First-principles data

HSE06 on r²SCAN geometries gives an O atom (bonded to 1 In, 1 Ga and 1 Zn; 3.06 Å from the defect) at an O vacancy holding one H (charge -1; as H on metal; the missing O was bonded to 3 In and 1 Ga; nearest metals In at 1.6 Å, In at 1.8 Å, In at 2.2 Å, Zn at 3.5 Å and Ga at 3.6 Å) in InGaZnO₄ in the amorphous phase (remark: such values missed their lab check; a learned potential made the glass; metals trap two of the electrons, and in HSE06 such forms are almost never as stable as charge +1; the sign means little, as η is near 1) a quadrupole coupling C_Q of ¹⁷O of 5.10 MHz. r2SCAN meta-GGA gives a B substitutional on Si (BSi) in quartz (silica) (P3₂21) (charge -1, C2 symmetry, local vibrational mode: the 2nd highest of 2, in a phonon gap) (remark: may lie within the host's longitudinal optical band) a share of the mode's kinetic energy (on the defect's B) of 0.66, a share of the mode's kinetic energy (on an O 1.47 Å from the defect's B, the higher in share of 2 such) of 0.04, a share of the mode's kinetic energy (on an O 1.47 Å from the defect's B, the lower in share of 2 such) of 0.04, a share of the mode's kinetic energy (on a nearby Si, the higher in share of 2 such) of 0.03, a share of the mode's kinetic energy (on a nearby Si, the lower in share of 2 such) of 0.03 and a share of the mode's kinetic energy (on an O 1.48 Å from the defect's B, the higher in share of 2 such) of 0.02. PBEsol + Boltzmann transport gives hcp Ru(0001) with 7.9 nm⁻² of H, randomly deposited and then annealed (mean of 2 samples, 101 Å² surface cell) (remark: the same calculation in r2SCAN missed its lab check) a diffuseness 1 - p of electron scattering (share of drift momentum lost, 0 if specular) of 0.264 and an added resistivity times thickness per surface of a thick film of 1.90 μΩ cm nm. PBEsol on rescaled r²SCAN geometries gives the Ag_Cu + O_i defect complex in copper (Cu) (Fm3̄m) (108-site supercell) (remark: not checked against measurements; only an order of magnitude, with no vibrational entropy) a log10 of the equilibrium pairing constant (the pairs' concentration over the product of the lone atoms', all per host atom, in dilute solution at 100 °C) of 2.5 and a log10 of the equilibrium pairing constant (the pairs' concentration over the product of the lone atoms', all per host atom, in dilute solution at 400 °C) of 1.9. r²SCAN ΔSCF on r²SCAN+rVV10 geometries predicts that an O atom (in CH3O3S; bonded to S, and to Hf of the surface; one of 2 alike) of the adsorbed product of the step OH* + MeSO3H → O3SMe* + H2O on hydroxylated monoclinic HfO₂ (1̄11) facet with 2.3 terminal OH and 2.3 μ-OH groups per nm² (coverage 0.76 per nm²) (remark: its lab check passed, but had no case like this; the product may have lower forms) has a core-level O 1s binding energy (from the vacuum level of the adsorbate-free surface, calibrated to one measured line) of 537.47 eV, a core-level O 1s binding-energy shift (relative to the substrate's own line) of 2.26 eV, an initial-state part of the O 1s shift (relative to the substrate's own line) of 1.10 eV and a final-state (screening) part of the O 1s shift (relative to the substrate's own line) of 1.16 eV. harmonic transition-state theory on r²SCAN+rVV10//rev-vdW-DF2 gives the reaction Ir(acac)* + O* → Ir(CH3C(O)CC(CH3)O)* + OH* on Ir(211) (acac: acetylacetonate) (remark: the same calculation in rev-vdW-DF2 missed its lab check on barriers) a log10 of the forward rate constant in s⁻¹ (200 °C, per site at unit coverages) of -4.3, a log10 of the forward rate constant in s⁻¹ (300 °C, per site at unit coverages) of -1.2, a log10 of the forward rate constant in s⁻¹ (400 °C, per site at unit coverages) of 1.0 and a log10 of the backward rate constant in s⁻¹ (300 °C, per site at unit coverages) of -2.4.